Calculated properties

[optB88-vdW on rev-vdW-DF2 geometries] bare Cu(111), ordered monolayer of the carboxylic acid C9H18O2 (R-COOH → RCOO* + ½ H2, R = octyl), 4.55 molecules per nm², 1 per cell (remark: this kind of calculation missed its lab check; such changes were mostly too negative; noisy by about 0.05 eV): change in work function on coating = -1.03 eV
[rev-vdW-DF2] pristine (0001) face of the α polymorph of Al2O3, ordered monolayer of the phosphonic acid C11H23O3P (R-PO(OH)2 → RPO3H* + H*, R = undec-10-enyl, H* on a surface anion), coverage 2.56 molecules nm⁻², 1 per surface cell (remark: this kind of calculation missed its lab check; such changes were mostly too negative; protons moved, so the layer isn't quite the equation's product; includes a rearrangement of the surface): change in work function on coating (the step in the vacuum level, with no band bending) = -0.28 eV
[BEEF-vdW on rev-vdW-DF2 geometries] (001) face of bare monoclinic WO3, ordered monolayer of the sulfonic acid C4H10O3S (R-SO3H → RSO3* + H*, R = butyl, H* on a surface anion), coverage 1.84 molecules nm⁻², 1 per surface cell (remark: this kind of calculation missed its lab check; such changes were mostly too negative; protons moved, so the layer isn't quite the equation's product): change in work function on coating (the step in the vacuum level, with no band bending) = -0.86 eV
[r²SCAN+rVV10 on rev-vdW-DF2 geometries] bare W(110), ordered monolayer of the sulfonic acid C10H5F17O3S (R-SO3H → RSO3* + ½ H2, R = 1H,1H,2H,2H-perfluorodecyl), 3.54 molecules per nm², 1 per cell (remark: this kind of calculation missed its lab check; such changes were mostly too negative): change in work function on coating = -1.35 eV
[rev-vdW-DF2] (001) face of bare monoclinic HfO2, ordered monolayer of the thiol C10H5F17S (R-SH → RS* + H*, R = 1H,1H,2H,2H-perfluorodecyl, H* on a surface anion), coverage 2.53 molecules nm⁻², 2 per surface cell (remark: this kind of calculation missed its lab check; such changes were mostly too negative): change in work function on coating (the step in the vacuum level, with no band bending) = 0.01 eV
[rev-vdW-DF2] pristine anatase TiO2(101), ordered monolayer of the thiol C11H24S (R-SH → RS* + H*, R = undecyl, H* on a surface anion), coverage 3.45 molecules nm⁻², 2 per surface cell (remark: this kind of calculation missed its lab check; such changes were mostly too negative; protons moved, so the layer isn't quite the equation's product): change in work function on coating (the step in the vacuum level, with no band bending) = -1.10 eV
[rev-vdW-DF2] bare Mo(110), ordered monolayer of the sulfonic acid C8H18O3S (R-SO3H → RSO3* + ½ H2, R = octyl), 3.58 molecules per nm², 1 per cell (remark: this kind of calculation missed its lab check; such changes were mostly too negative): change in work function on coating = -2.73 eV
[BEEF-vdW on rev-vdW-DF2 geometries] clean Co(0001), ordered monolayer of the thiol C2H6S (R-SH → RS* + ½ H2, R = ethyl), coverage 3.81 molecules nm⁻², 1 per surface cell (remark: this kind of calculation missed its lab check; such changes were mostly too negative): change in work function on coating = -1.68 eV